{"compound": "intermetallic NbNi4Co", "space_group": "F-43m, cubic", "method": "PBEsol", "electronic DOS in a window of about ±0.2 eV centered on the Fermi energy [states/eV per atom]": 0.863, "spin polarization near E_F [%]": -38.91, "G_VRH [GPa]": 121.1, "E_VRH [GPa]": 310.0, "elastic stiffness c11 [GPa]": 377.8, "elastic stiffness c12 [GPa]": 163.4}
{"compound": "intermetallic MnAu4CuGa2", "space_group": "P4/mmm, tetragonal", "method": "PBEsol", "remark": "not the ground state", "electronic DOS in a window of about ±0.2 eV centered on the Fermi energy [states/eV per atom]": 0.321, "spin polarization near E_F [%]": -3.95, "largest local spin magnetic moment μ_spin [μB]": 3.714, "orbital magnetic moment of the most magnetic element [μB]": -0.020}
{"compound": "chromium boride Cr3B4", "space_group": "Immm, orthorhombic", "system": "under an applied pressure of 12 GPa", "method": "PBEsol", "electronic DOS in a window of about ±0.2 eV centered on the Fermi energy [states/eV per atom]": 0.608}
{"compound": "intermetallic TaPt6Sn", "space_group": "P4/mmm, tetragonal", "method": "vdW-DF", "electronic DOS in a window of about ±0.2 eV centered on the Fermi energy [states/eV per atom]": 0.552}
{"compound": "intermetallic TaTi2W3Al2", "space_group": "C2, monoclinic", "method": "LDA", "electronic DOS in a window of about ±0.2 eV centered on the Fermi energy [states/eV per atom]": 1.126}
{"compound": "hafnium zirconium titanium silicide Hf2ZrTiSi4", "space_group": "Pm, monoclinic", "system": "-1.5% [100] uniaxial strain", "method": "BLYP", "electronic DOS in a window of about ±0.2 eV centered on the Fermi energy [states/eV per atom]": 0.262}
{"compound": "Hf5ZrC2P2", "space_group": "Amm2", "system": "-1.5% biaxial strain in the (100) plane", "method": "r2SCAN+SOC", "electronic DOS in a window of about ±0.2 eV centered on the Fermi energy [states/eV per atom]": 0.318}
{"compound": "molybdenum aluminum nitride Mo2AlN", "space_group": "P63/mmc, hexagonal", "system": "(11-20)-plane biaxial strain: +2%", "method": "r2SCAN+rVV10", "electronic DOS in a window of about ±0.2 eV centered on the Fermi energy [states/eV per atom]": 0.570}
{"compound": "AlB3N2P2", "space_group": "Pmm2", "method": "r2SCAN-L", "electronic DOS in a window of about ±0.2 eV centered on the Fermi energy [states/eV per atom]": 0.165}
{"compound": "silver nickel lead oxide Ag2NiPbO4", "space_group": "P2/m, monoclinic", "system": "fixed Na2NiPbO4 cell", "method": "r²SCAN", "electronic DOS in a window of about ±0.2 eV centered on the Fermi energy [states/eV per atom]": 0.135, "spin polarization near E_F [%]": 78.54, "largest local spin magnetic moment μ_spin [μB]": 1.610}
{"compound": "intermetallic VRu3", "space_group": "P63/mmc, hexagonal", "method": "BLYP", "electronic DOS in a window of about ±0.2 eV centered on the Fermi energy [states/eV per atom]": 1.362}
{"compound": "Au5Al", "space_group": "P4/mmm", "system": "+1.6% biaxial strain in the (001) plane", "method": "r2SCAN+D3(BJ)", "electronic DOS in a window of about ±0.2 eV centered on the Fermi energy [states/eV per atom]": 0.289}
{"compound": "lead chromium rhenium oxide Pb2CrReO6", "space_group": "Fm-3m, cubic", "method": "AM05", "remark": "doubtful", "electronic DOS in a window of about ±0.2 eV centered on the Fermi energy [states/eV per atom]": 0.236, "spin polarization near E_F [%]": -96.78, "largest local spin magnetic moment μ_spin [μB]": 2.262}
{"compound": "tantalum selenide Ta2Se", "space_group": "P4/nmm, tetragonal", "system": "(001)-plane biaxial strain: -1%", "method": "BEEF-vdW", "electronic DOS in a window of about ±0.2 eV centered on the Fermi energy [states/eV per atom]": 0.742, "strain energy [meV/atom]": 3.869, "average in-plane stress (tensile positive) [GPa]": -2.989}
{"compound": "C3MoSiTi", "space_group": "P3m1, trigonal", "method": "LAK", "electronic DOS in a window of about ±0.2 eV centered on the Fermi energy [states/eV per atom]": 0.403}
{"compound": "magnesium gold phosphide MgAuP", "space_group": "P63/mmc, hexagonal", "method": "v2-sregTM", "electronic DOS in a window of about ±0.2 eV centered on the Fermi energy [states/eV per atom]": 0.188}
{"compound": "Hf2S5SnTe", "space_group": "P3m1, trigonal", "system": "(0001)-plane biaxial strain: +3%", "method": "rev-vdW-DF2", "electronic DOS in a window of about ±0.2 eV centered on the Fermi energy [states/eV per atom]": 0.113, "strain energy [meV/atom]": 15.65, "average in-plane stress (tensile positive) [GPa]": 3.613}
{"compound": "AsB4N2P", "space_group": "P3m1, trigonal", "method": "revTPSS", "electronic DOS in a window of about ±0.2 eV centered on the Fermi energy [states/eV per atom]": 0.076}
{"compound": "intermetallic TaPt2Ni", "space_group": "I-4m2, tetragonal", "method": "r2SCAN-L", "electronic DOS in a window of about ±0.2 eV centered on the Fermi energy [states/eV per atom]": 0.388, "average band velocity magnitude at E_F [10⁵ m/s]": 4.733, "relative energy E_rel (reference: Pmmn structure) [meV/atom]": 60.65}
{"compound": "strontium zinc antimonide SrZn2Sb2", "space_group": "P-3m1, trigonal", "system": "-1.2% [1-100] uniaxial strain", "method": "rev-vdW-DF2", "electronic DOS in a window of about ±0.2 eV centered on the Fermi energy [states/eV per atom]": 0.040}
{"compound": "LaCoGeN", "space_group": "P4/nmm", "method": "N12", "electronic DOS in a window of about ±0.2 eV centered on the Fermi energy [states/eV per atom]": 0.508}
{"compound": "barium iridium oxide Ba6IrO", "space_group": "P-31m, trigonal", "method": "r2SCAN+rVV10", "electronic DOS in a window of about ±0.2 eV centered on the Fermi energy [states/eV per atom]": 0.807}
{"compound": "S2Se2SnW", "space_group": "P-3m1, trigonal", "method": "LDA (VWN)", "electronic DOS in a window of about ±0.2 eV centered on the Fermi energy [states/eV per atom]": 0.262}
{"compound": "intermetallic MnFe3PtNi", "space_group": "Pmm2, orthorhombic", "system": "under an applied pressure of 7.5 GPa", "method": "PBEsol", "remark": "doubtful", "electronic DOS in a window of about ±0.2 eV centered on the Fermi energy [states/eV per atom]": 0.974, "spin polarization near E_F [%]": -11.14, "largest local spin magnetic moment μ_spin [μB]": 2.541}